| Formula | Symmetry | System | Functional | Remark | Result |
|---|---|---|---|---|---|
| ZnBe2Se3 | Cc, No. 9 | p-type conduction | HSE06+SOC | - | Seebeck coefficient α for a doping density of 1e+18/cm³ at 300 K 487 μV K⁻¹; Seebeck coefficient α for a doping density of 1e+19/cm³ at 300 K 295 μV K⁻¹; Seebeck coefficient α for a doping density of 1e+20/cm³ at 300 K 129 μV K⁻¹; Seebeck coefficient α for a doping density of 1e+21/cm³ at 300 K 44 μV K⁻¹ |
| CuAuAl2O4 | P-6m2, No. 187 | n-type conduction | HSE06+SOC | - | Seebeck coefficient α for a doping density of 1e+18/cm³ at 300 K -480 μV K⁻¹; Seebeck coefficient α for a doping density of 1e+19/cm³ at 300 K -285 μV K⁻¹; Seebeck coefficient α for a doping density of 1e+20/cm³ at 300 K -115 μV K⁻¹; Seebeck coefficient α for a doping density of 1e+21/cm³ at 300 K -45 μV K⁻¹ |
| BaGa2O3S | Imm2 | holes | r2SCAN+SOC | The holes are so heavy that they may hop rather than move in bands, which the calculation assumes | Seebeck coefficient α for a doping density of 1e+18/cm³ at 300 K 737 μV K⁻¹; Seebeck coefficient α for a doping density of 1e+19/cm³ at 300 K 539 μV K⁻¹; Seebeck coefficient α for a doping density of 1e+20/cm³ at 300 K 340 μV K⁻¹; Seebeck coefficient α for a doping density of 1e+21/cm³ at 300 K 138 μV K⁻¹ |
| orthorhombic LaLuO3 | - | n-type conduction | r2SCAN+SOC | - | Seebeck coefficient α for a doping density of 1e+18/cm³ at 300 K -639 μV K⁻¹; Seebeck coefficient α for a doping density of 1e+19/cm³ at 300 K -441 μV K⁻¹; Seebeck coefficient α for a doping density of 1e+20/cm³ at 300 K -249 μV K⁻¹; Seebeck coefficient α for a doping density of 1e+21/cm³ at 300 K -95 μV K⁻¹ |
| NiSiTe | Pca21 | holes | HSE06+SOC | - | Seebeck coefficient α for a doping density of 1e+18/cm³ at 300 K 36 μV K⁻¹; Seebeck coefficient α for a doping density of 1e+19/cm³ at 300 K 36 μV K⁻¹; Seebeck coefficient α for a doping density of 1e+20/cm³ at 300 K 40 μV K⁻¹; Seebeck coefficient α for a doping density of 1e+21/cm³ at 300 K 43 μV K⁻¹ |
| Sr2Pd3O8 | R-3m, No. 166 | p-type conduction | HSE06+SOC | - | Seebeck coefficient α for a doping density of 1e+18/cm³ at 300 K 642 μV K⁻¹; Seebeck coefficient α for a doping density of 1e+19/cm³ at 300 K 444 μV K⁻¹; Seebeck coefficient α for a doping density of 1e+20/cm³ at 300 K 250 μV K⁻¹; Seebeck coefficient α for a doping density of 1e+21/cm³ at 300 K 86 μV K⁻¹ |
| Cu2ZnSnS4 | I-42m, No. 121 | n-type conduction | r2SCAN+SOC | The undoped crystal's own electrons and holes change the coefficient by 10 μV/K or more up to 10¹⁸ per cm³ at 600 K and up to 10¹⁹ at 900 K, and the second set's often at heavier doping and lower temperature too. Those values hang on the gap, and on giving electrons and holes the same relaxation time. r2SCAN usually makes a gap too narrow. HSE06 gives these bands a gap of 1.16 eV | Seebeck coefficient α for a doping density of 1e+18/cm³ at 300 K -222 μV K⁻¹; Seebeck coefficient α for a doping density of 1e+19/cm³ at 300 K -83 μV K⁻¹; Seebeck coefficient α for a doping density of 1e+20/cm³ at 300 K -45 μV K⁻¹ |
| MgAl2GeN4 | I-42m, No. 121 | p-type conduction | r2SCAN+SOC | - | Seebeck coefficient α for a doping density of 1e+18/cm³ at 300 K 756 μV K⁻¹; Seebeck coefficient α for a doping density of 1e+19/cm³ at 300 K 558 μV K⁻¹; Seebeck coefficient α for a doping density of 1e+20/cm³ at 300 K 362 μV K⁻¹; Seebeck coefficient α for a doping density of 1e+21/cm³ at 300 K 187 μV K⁻¹ |
| Ba2Sr2As2O | I4/mmm | electrons | r2SCAN+SOC | The undoped crystal's own electrons and holes change the coefficient by 10 μV/K or more up to 10¹⁸ per cm³ at 900 K, and the second set's often at heavier doping and lower temperature too. Those values hang on the gap, and on giving electrons and holes the same relaxation time. r2SCAN usually makes a gap too narrow. HSE06 gives these bands a gap of 1.07 eV | Seebeck coefficient α for a doping density of 1e+18/cm³ at 300 K -349 μV K⁻¹; Seebeck coefficient α for a doping density of 1e+19/cm³ at 300 K -166 μV K⁻¹; Seebeck coefficient α for a doping density of 1e+20/cm³ at 300 K -50 μV K⁻¹ |
| KNa3WO5 | C2/m, No. 12 | n-type conduction | HSE06+SOC | The electrons are so heavy that they may hop rather than move in bands, which the calculation assumes | Seebeck coefficient α for a doping density of 1e+18/cm³ at 300 K -755 μV K⁻¹; Seebeck coefficient α for a doping density of 1e+19/cm³ at 300 K -556 μV K⁻¹; Seebeck coefficient α for a doping density of 1e+20/cm³ at 300 K -358 μV K⁻¹; Seebeck coefficient α for a doping density of 1e+21/cm³ at 300 K -160 μV K⁻¹ |
| monoclinic SiP2O7 | - | n-type conduction | HSE06+SOC | - | Seebeck coefficient α for a doping density of 1e+18/cm³ at 300 K -411 μV K⁻¹; Seebeck coefficient α for a doping density of 1e+19/cm³ at 300 K -220 μV K⁻¹; Seebeck coefficient α for a doping density of 1e+20/cm³ at 300 K -74 μV K⁻¹ |
| As2TeSe2 | R-3m | electrons | r2SCAN+SOC | The undoped crystal's own electrons and holes change the coefficient by 10 μV/K or more up to 10¹⁹ per cm³ at 600 K and up to 10¹⁹ at 900 K, and the second set's often at heavier doping and lower temperature too. Those values hang on the gap, and on giving electrons and holes the same relaxation time. r2SCAN usually makes a gap too narrow. HSE06 gives these bands a gap of 0.52 eV | Seebeck coefficient α for a doping density of 1e+18/cm³ at 300 K -337 μV K⁻¹; Seebeck coefficient α for a doping density of 1e+19/cm³ at 300 K -162 μV K⁻¹; Seebeck coefficient α for a doping density of 1e+20/cm³ at 300 K -79 μV K⁻¹; Seebeck coefficient α for a doping density of 1e+21/cm³ at 300 K -32 μV K⁻¹ |